Formula & Space group & Functional & Remark & Energy relative to the composition-weighted average of SnGe$_3$Se$_2$Te$_2$ and SnGe$_3$S$_2$Te$_2$ in their R3m forms [meV atom⁻¹] \\
\hline
SnGe3SeSTe2 & Pm & HSE06 & doubtful: it includes the strain energy of another functional's geometry & 5.761 \\